DFT results

Compound, Symmetry, System, Method, Work function φ [eV]
YAl, "Cmcm, No. 63", "(001) face, 4.4 Å film", DFT-HSE06, 3.41